Computed values

crystal, case, theory, remark, result
the reaction SiHCl* → SiCl* + H* on Rh(100), -, harmonic transition-state theory on RPBE//rev-vdW-DF2, the saddle is mainly another motion than the bond's breaking, "log10 of the forward rate constant in s⁻¹ (200 °C) 12.1; log10 of the forward rate constant in s⁻¹ (300 °C) 12.2; log10 of the forward rate constant in s⁻¹ (400 °C) 12.3; log10 of the backward rate constant in s⁻¹ (300 °C, per site at unit coverages) -0.8"
the reaction MoCp(CO)2(NO)* → Mo(CO)2(NO)* + (Cp)* on Mo(321) precovered with 10.8 O per nm², 1.67 nm² cell, harmonic transition-state theory on r2SCAN+rVV10//rev-vdW-DF2, "the same calculation in rev-vdW-DF2 missed its lab check on clean surfaces' barriers; the surface itself rearranges; the layer rearranges into a higher form than its reference, and a lower one may exist; only an estimate, as no saddle converged; may be too fast, as any rise to the separated fragments isn't counted", "log10 of the forward rate constant in s⁻¹ (200 °C) -15.1; log10 of the forward rate constant in s⁻¹ (300 °C) -10.1; log10 of the forward rate constant in s⁻¹ (400 °C) -6.5; log10 of the reaction probability per collision from the gas (300 °C, if the layer doesn't block it) -0.3"